Simulation summary

## Al1 Fe5 Si4 [P21, #4]
DFT (r2SCAN) results
E_form: -0.26 eV/atom

## Hf5 N6 Th1 [C2/m, #12]
DFT (r2SCAN) results
E_form: -1.78 eV/atom

## strontium metasilicate (SrSiO3) [P-1, #2]
r2SCAN+rVV10 results
E_form: -3.30 eV/atom
expt.: SrSiO3 (C2/c): formation enthalpy = -1633.9 kJ/mol (298 K)

## Bi31 Ca16 O64 Sc1 [Cm, #8]
r2SCAN+rVV10 results
E_form: -1.95 eV/atom

## Zr3GaC2 [P63/mmc]
DFT (r2SCAN) results
E_form: -0.92 eV/atom

## Eu2 Hg1 Tl1 [Fm-3m, #225]
r2SCAN+rVV10 results
E_form: -0.61 eV/atom

## Cd7 Ga1 [P-6m2, #187]
DFT (PBEsol) results
E_form: 0.03 eV/atom

## Cu3 K1 Te2 [C2/m, #12]
DFT (r2SCAN) results
E_form: -0.40 eV/atom